Calculated properties

1. PdF5 [C2/c, #15], neutral H interstitial (H(i)), 36-atom cell, Pd-rich: DFT (LDA) (remark: doubtful: it includes the strain energy of another functional's geometry) defect formation energy -3.45 eV
2. Nb3MoN4 [P-6m2, #187], neutral vacant N site (Va(N)) (next to 3 Mo and 3 Nb), 32-atom cell, from the pure elements: r²SCAN+SOC defect formation energy 1.26 eV